DFT results

GGA-PBEsol predicts that the (100) surface of YSc2InN4 (I4/mmm) (9.3 Å film) has an EA of 2.82 eV.

DFT-LDA gives the (112̄0) face of yttrium orthocobaltite (YCoO₃) (R3̄c, no. 167) (5.3 Å slab) an EA of 5.08 eV.

GGA-PBE predicts that the (010) face of SiGe (Ama2, no. 40) (H-terminated 11.1 Å slab) has an EA of 3.67 eV.

GGA-PBEsol gives the (112̄0) face of Ga₃PAsSb (P3m1, no. 156) (6.1 Å slab) an EA of 4.84 eV.

PBE+D3(BJ) gives a free-standing 2D crystal of 2H-stannic sulfide (2-layer stack) an EA of 5.20 eV. In experiments on SnS2 (P-3m1), the electron affinity is 4.16 eV (single crystal, 300 K, slight surface contamination, possible band bending, XPS and IPES).

GGA-PBEsol predicts that the (101) face of Ca₄SiGe (P4/mmm, no. 123) (4.1 Å slab) has an EA of 2.20 eV.

HSE predicts that the (110) face of Na₂Mg₂SbAs (Pmma, no. 51) (4.5 Å slab) has an EA of 2.48 eV.

GGA-PBEsol gives the (001) face of karrooite (magnesium dititanate) (10.0 Å slab) an EA of 3.88 eV.

GGA-PBEsol gives a sheet of Sr2SbPSe6 (remark: doubtful) an EA of 4.41 eV.

GGA-PBEsol predicts that a sheet of CrBr3 has an EA of 4.55 eV.

PBE+D3 predicts that a sheet of Sb2S3 (R-3m) (3 layers) has an EA of 4.95 eV.

r²SCAN predicts that a sheet of CrSiTe3 has an EA of 4.46 eV.